Simulation summary

| Formula | Case | Functional | Remark | Result |
|---|---|---|---|---|
| amorphous HfO2 with 6.7 F per nm² | surface O atom (bonded to O and 3 Hf; 4.7 Å below the adsorbate-free surface's top heavy atom; one of 2 alike) beside reacted ClF3 (split into ClF2 (on Hf) and F (on Hf)), coverage 0.84 per nm² | PBEsol ΔSCF on r2SCAN+rVV10 geometries | its lab check passed, but had no case like this; one small patch, and a learned potential made the glass; the surface is metastable, as it has a lower form; other products may be lower; less sure, as electrons probably drifted into a level that the hole pulls down | O 1s core-level binding energy (CLBE, from the surface's pre-adsorption vacuum level, aligned to one measured peak) 538.15 eV; O 1s chemical shift referenced to the substrate's own O 1s line 2.37 eV |
| OH-terminated α-cristobalite SiO2(101) bearing 4.9 single Si–OH groups per square nanometer | O atom (in Cl2HO3Si; bonded to H and O; accepting an H bond from O, donating an H bond to O) of the adsorbed product of the step O-SiHCl2* + O3 → O-SiCl2(OOOH)* (earlier: SiHCl3 binds at O-H and loses Cl as HCl), adsorbed at a surface density of 0.61 × 10¹⁴ per cm² | HSE06 ΔSCF on r2SCAN+rVV10 geometries | its lab check passed, but had no case like this; the product may have lower forms; less sure, as electrons probably drifted into a level that the hole pulls down | O 1s core-level binding energy (CLBE, from the surface's pre-adsorption vacuum level, aligned to one measured peak) 539.82 eV; O 1s chemical shift referenced to the substrate's own O 1s line 1.87 eV |
| hydroxylated α-Al2O3 (0001) facet with bridge-bonded OH at a surface concentration of 15.3/nm² | surface O atom (bonded to H and 2 Al, and to Al of the adsorbate; donating 2 H bonds to O; 0.2 Å above the adsorbate-free surface's top heavy atom) beside intact adsorbed Al(iBu)3, adsorbed at a surface density of 0.73 × 10¹⁴ per cm² | r2SCAN ΔSCF on r2SCAN+rVV10 geometries | its lab check passed, but had no case like this | O 1s core-level binding energy (CLBE, from the surface's pre-adsorption vacuum level, aligned to one measured peak) 536.27 eV; O 1s chemical shift referenced to the substrate's own O 1s line 2.03 eV; initial-state O 1s chemical shift referenced to the substrate signal 1.69 eV; final-state (screening) contribution to the O 1s binding energy shift from the substrate line 0.34 eV |
| hydroxylated monoclinic ZrO2(001) surface (7.5 bridging OH/nm²) | surface O atom (bonded to H and 2 Zr, and to Zr of the adsorbate; level with the adsorbate-free surface's top heavy atom) beside the adsorbed product of the step O-H* + ZrCp(NMe2)3 → O-Zr(C5H5)(NMe2)2* + HNMe2, adsorbed at a surface density of 0.93 × 10¹⁴ per cm² | HSE06 ΔSCF on r2SCAN+rVV10 geometries | its lab check passed, but had no case like this; the product may have lower forms | O 1s core-level binding energy (CLBE, from the surface's pre-adsorption vacuum level, aligned to one measured peak) 537.02 eV; O 1s chemical shift referenced to the substrate's own O 1s line 1.97 eV |
| Si0.5Ge0.5(100)-p(2×2) (clean, asymmetric-dimer model) | O atom (bonded to 2 Si of the surface; one of 3 alike) of reacted O3 (split into 3 × O (on Si)), adsorbed at a surface density of 0.82 × 10¹⁴ per cm² | PBEsol ΔSCF on r2SCAN+rVV10 geometries | one random arrangement of the alloy; other products may be lower | O 1s core-level binding energy (CLBE, from the surface's pre-adsorption vacuum level, aligned to one measured peak) 536.06 eV |
| hydroxyl-terminated hexagonal La2O3(0001) with a surface OH density of 10.0 nm⁻² | surface O atom (bonded to 2 La, and to Ta of the adsorbate; 0.1 Å below the adsorbate-free surface's top heavy atom) beside the adsorbed product of the step O-H* + Ta(NtBu)(NEt2)3 → O-Ta(NtBu)(NEt2)2* + HNEt2, adsorbed at a surface density of 0.83 × 10¹⁴ per cm² | r2SCAN ΔSCF on r2SCAN+rVV10 geometries | its lab check passed, but had no case like this; one of several forms of this termination; the surface is metastable, as it has a lower form; the product may have lower forms; a little less sure, as it converged slowly | O 1s core-level binding energy (CLBE, from the surface's pre-adsorption vacuum level, aligned to one measured peak) 532.77 eV |
| clean β-Ga2O3(010) surface | surface O atom (bonded to 2 Ga, and to Al of the adsorbate; 0.4 Å above the adsorbate-free surface's top heavy atom) beside reacted AlEt3 (split into C4H10Al (on Ga and O) and C2H5 (on Ga)), adsorbed at a surface density of 0.73 × 10¹⁴ per cm² | PBEsol ΔSCF on r2SCAN+rVV10 geometries | its lab check passed, but had no case like this; the surface is metastable, as it has a lower form; other products may be lower | O 1s core-level binding energy (CLBE, from the surface's pre-adsorption vacuum level, aligned to one measured peak) 537.75 eV; O 1s chemical shift referenced to the substrate's own O 1s line 1.33 eV |
| wurtzite ZnO(10-10) hydroxylated to 3.0 terminal and 3.0 bridging OH plus 3.0 adsorbed H2O per nm² | surface O atom (bonded to H and Zn, and to Hf of the adsorbate; donating an H bond to O; level with the adsorbate-free surface's top heavy atom) beside reacted Hf(NMe2)4 (turned into C8H25HfN4 (with H from the slab, on O)), adsorbed at a surface density of 0.75 × 10¹⁴ per cm² | HSE06 ΔSCF on r2SCAN+rVV10 geometries | its lab check passed, but had no case like this; other products may be lower | O 1s core-level binding energy (CLBE, from the surface's pre-adsorption vacuum level, aligned to one measured peak) 535.99 eV; O 1s chemical shift referenced to the substrate's own O 1s line 1.04 eV |
| amorphous InGaZnO4 with 6.9 OH per nm² | surface O atom (bonded to Ga, and to Zr of the adsorbate; 0.6 Å below the adsorbate-free surface's top heavy atom) beside the adsorbed product of the step O-H* + O-Zr(NMe2)3* → (O)2Zr(NMe2)2* + HNMe2 (earlier: Zr(NMe2)4 binds at O-H and loses NMe2 as HNMe2), coverage 0.86 per nm² | HSE06 ΔSCF on r2SCAN+rVV10 geometries | its lab check passed, but had no case like this; one small patch, and a learned potential made the glass; the surface is metastable, as it has a lower form; the product may have lower forms | O 1s core-level binding energy (CLBE, from the surface's pre-adsorption vacuum level, aligned to one measured peak) 534.33 eV; O 1s chemical shift referenced to the substrate's own O 1s line -0.20 eV |
| clean GaN(10-10) surface | O atom (bonded to H and C; donating an H bond to N) of intact adsorbed hexafluoroacetylacetone (enol), adsorbed at a surface density of 1.01 × 10¹⁴ per cm² | r2SCAN ΔSCF on r2SCAN+rVV10 geometries | its lab check passed, but had no case like this; at best metastable, as a reacted form is lower | O 1s core-level binding energy (CLBE, from the surface's pre-adsorption vacuum level, aligned to one measured peak) 536.53 eV |
| (0001) face of beta-Si3N4 bearing 6.0 NH2 and 6.0 NH species per square nanometre | O atom (in a molecule with no bond to the surface; bonded to H and O; donating an H bond to N; one of 2 alike) of intact adsorbed H2O2, adsorbed at a surface density of 0.67 × 10¹⁴ per cm² | HSE06 ΔSCF on r2SCAN+rVV10 geometries | its lab check passed, but had no case like this; less sure, as electrons probably drifted into a level that the hole pulls down | O 1s core-level binding energy (CLBE, from the surface's pre-adsorption vacuum level, aligned to one measured peak) 536.82 eV |
| orthorhombic Hf0.5Zr0.5O2 slab between the (111) surfaces of two TiN electrodes, with a further 5.6 O atoms per square nanometre | added O atom (bonded to 2 Ti at 2.01 to 2.20 Å and 2 Zr at 2.18 to 2.28 Å; 1.5 Å into the orthorhombic Hf0.5Zr0.5O2 from the electrode's outer plane that the polarization points away from) at interstitial O (1.5 Å into the orthorhombic Hf0.5Zr0.5O2 from the electrode's outer plane that the polarization points away from) in a stack | LAK ΔSCF on r2SCAN geometries | atoms' shifts narrowly missed their lab check; one small model of the interface; the oxide has a head-to-head domain wall; includes a wider rearrangement of the stack; atoms move off their sites; the oxide's binding energies are probably too high | O 1s CEBE (zero at EF, scale calibrated to one measured line) 530.47 eV |